| Formula | Case | Functional | Remark | Result |
|---|---|---|---|---|
| substitutional Rh at a lattice site 0.8 Å below the stepped Ru(10-15) surface | - | rev-vdW-DF2 | this method missed its lab check on pure metals | substitution energy E_sub (Rh on the Ru site, elemental solid reference states) -0.23 eV; segregation energy ΔE_seg referenced to a like site 3.9 Å beneath the surface (negative values favour this site) -0.21 eV |
| As substituting for one Ti atom at a depth of 0.8 Å in Si/Ti-terminated TiSi(210) | lattice parameters b < c < a, As relaxed off-site | RPBE on rescaled rev-vdW-DF2 geometries | the same calculation in rev-vdW-DF2 missed its lab check on pure metals | E_form(As_Ti) with respect to AsH3(g) − 3/2 H2(g) and solid Ti 1.94 eV; segregation energy ΔE_seg referenced to a like site 5.1 Å beneath the surface (negative values favour this site) -1.51 eV |